DFT results

Formula & Space group & Method & Result \\
\hline
AlGaPAs & R3m & r2SCAN+rVV10 & highest Gamma-point phonon wavenumber of the calculated cell 455.2 cm⁻¹ \\
GaCl3 & C2/m & PBE+D3(BJ) & highest Gamma-point phonon wavenumber of the calculated cell 302.7 cm⁻¹ \\
BiAgKCsI$_5$Br & Imm2, no. 44 & PET-OMAD-S (machine-learned potential) & highest Gamma-point phonon wavenumber of the calculated cell 142.5 cm⁻¹ \\
GaAlSb$_2$ & P$\bar{4}$m2, no. 115 & PBE+D3(BJ) & highest Gamma-point phonon wavenumber of the calculated cell 330.0 cm⁻¹; ΔH$_{mix}$ relative to GaSb (F$\bar{4}$3m) and AlSb (F$\bar{4}$3m) 2.811 meV/atom \\